With r2SCAN+U+rVV10, we obtain for NiRbAsCl6 [P312] a shortest Ni–Cl bond length of 2.41 Å, a shortest As–Cl bond length of 2.50 Å and a shortest Rb–Cl bond length of 3.23 Å. Calculations on UPbCl6 [P-31c] with r2SCAN+U yield a shortest U–Cl bond length of 2.64 Å and a shortest Pb–Cl bond length of 2.90 Å. Calculations on RhZr2B6 [Pbam] with r2SCAN meta-GGA yield a closest B–B contact distance of 1.70 Å, a shortest Rh–B bond length of 2.29 Å and a shortest Zr–B bond length of 2.49 Å. With r2SCAN+rVV10, we obtain for Y4Ca3Se8 [C2/m] a shortest Y–Se bond length of 2.85 Å and a shortest Ca–Se bond length of 2.89 Å. Calculations on Ba8Sb5Te [I-4] with r2SCAN+rVV10 yield a shortest Ba–Sb bond length of 3.48 Å and a shortest Ba–Te bond length of 3.52 Å. With r2SCAN meta-GGA, we obtain for Al2FeZr3Hf3 [P-62m] a shortest Hf–Fe bond length of 2.58 Å and a shortest Zr–Al bond length of 2.94 Å. Calculations on In2ZnAu8 [Immm] with r2SCAN meta-GGA yield a shortest Au–Zn bond length of 2.64 Å, a closest Au–Au contact distance of 2.82 Å and a shortest Au–In bond length of 2.85 Å. With r2SCAN meta-GGA, we obtain for Pd8CuIn2 [C2/m] a shortest Pd–Cu bond length of 2.62 Å, a shortest Pd–In bond length of 2.68 Å and a closest Pd–Pd contact distance of 2.69 Å. Calculations on UCe2Rb3Se6 [C2/m] with r2SCAN+rVV10 yield a shortest U–Se bond length of 2.97 Å, a shortest Ce–Se bond length of 3.00 Å and a shortest Rb–Se bond length of 3.44 Å. Calculations on Sr3Tl2Cl8 [C2/m] with r2SCAN+rVV10 yield a shortest Sr–Cl bond length of 2.84 Å and a shortest Tl–Cl bond length of 3.13 Å. With r2SCAN meta-GGA, we obtain for Al3ZnSc2 [P63/mmc] a closest Al–Al contact distance of 2.62 Å, a shortest Zn–Al bond length of 2.65 Å and a closest Sc–Sc contact distance of 3.08 Å. Calculations on Rb3PaSn2Te6 [C2/m] with r2SCAN+rVV10 yield a shortest Pa–Te bond length of 3.02 Å, a shortest Sn–Te bond length of 3.18 Å and a shortest Rb–Te bond length of 3.60 Å. Calculations on Co2Y6Sb [Immm] with r2SCAN meta-GGA yield a closest Co–Co contact distance of 2.21 Å, a shortest Y–Co bond length of 2.72 Å and a shortest Y–Sb bond length of 3.10 Å. Calculations on LaCa4Sr2 [P3m1] with r2SCAN meta-GGA yield a shortest Ca–La bond length of 3.88 Å, a closest Ca–Ca contact distance of 3.97 Å and a closest Sr–Sr contact distance of 4.03 Å. With r2SCAN meta-GGA, we obtain for Pd2Ca2Si [C2/c] a shortest Pd–Si bond length of 2.46 Å and a shortest Ca–Pd bond length of 3.03 Å. Calculations on CaN2Cl2 [C2/m] with r2SCAN+rVV10 yield a closest N–N contact distance of 1.09 Å and a shortest Ca–Cl bond length of 2.74 Å. With r2SCAN meta-GGA, we obtain for Mn2Ge [Pnma] a shortest Mn–Ge bond length of 2.48 Å. Calculations on Ni7Dy3B2 [P63/mmc] with r2SCAN meta-GGA yield a shortest Ni–B bond length of 2.03 Å, a closest Ni–Ni contact distance of 2.50 Å and a shortest Dy–Ni bond length of 2.89 Å. Calculations on Y3Mg [Immm] with r2SCAN meta-GGA yield a shortest Y–Mg bond length of 3.24 Å. Calculations on AcK2RbI6 [R3] with r2SCAN+rVV10 yield a shortest Ac–I bond length of 3.27 Å, a shortest K–I bond length of 3.43 Å and a shortest Rb–I bond length of 3.55 Å. Calculations on Zr5SiSb2 [I4/mcm] with r2SCAN meta-GGA yield a closest Si–Si contact distance of 2.74 Å, a closest Zr–Zr contact distance of 2.74 Å, a shortest Zr–Si bond length of 2.80 Å and a shortest Zr–Sb bond length of 2.91 Å. Calculations on Ni2CaSb [R-3m] with r2SCAN meta-GGA yield a shortest Ni–Sb bond length of 2.50 Å and a shortest Ca–Ni bond length of 2.81 Å. With r2SCAN meta-GGA, we obtain for YLiAsH [P4/nmm] a shortest Y–H bond length of 2.31 Å and a shortest Li–As bond length of 2.57 Å. Calculations on ZnBa3 [Cmcm] with r2SCAN+rVV10 yield a shortest Ba–Zn bond length of 3.48 Å.